Crystal; Case; Functional; Remark; d(Co–O) of the new bond in the product [Å]
amorphous HfO2 with 6.7 OH/nm²; reaction O-H* + CoCp(CO)2 → O-Co(CO)2* + CpH (CoCp(CO)2 = dicarbonyl(cyclopentadienyl)cobalt), slab cell with a surface area of 1.19 nm²; r2SCAN+rVV10; "one patch of a glass that a learned potential made; other bonds change too"; 1.87